r²SCAN gives cubic Sn<sub>12</sub>Co<sub>4</sub>La (Im-3, no. 204) a calculated E<sub>g</sub>^SOC of 0.00 eV.
r²SCAN predicts that orthorhombic ZnPd<sub>5</sub>Sc<sub>2</sub> (Pbam, no. 55) has a worst-axis ρ<sub>0λ</sub> of 65.5 ×10⁻¹⁶ Ω m².
r2SCAN+rVV10 predicts that TlScTe2 (R-3m) has a Te 5s-band center vs. VBM (occupied states) of -11.72 eV, an occupation n_5p per Te atom of 4.6 and a Te 5p-band center vs. VBM (occupied states) of -3.20 eV.
r2SCAN+rVV10 gives tetragonal MgXe<sub>2</sub> (P4/nmm, no. 129) a plasma frequency ω<sub>p</sub> of 2.05 eV, a square root of the mean-square Fermi velocity of 6.45 ×10⁵ m/s, a ρ<sub>0λ</sub> product of 82.2 ×10⁻¹⁶ Ω m², a lowest Drude plasma frequency of 0.02 eV, a maximum plasma energy ħω_p of 2.51 eV and a product of bulk resistivity and mean free path (ρ<sub>0λ</sub>) along the optimal axis of 54.8 ×10⁻¹⁶ Ω m².